YGa2ScN4 (space group Pmm2)
functional: PET-OMat-S (machine-learned potential)
formation energy per atom: -0.9 eV per atom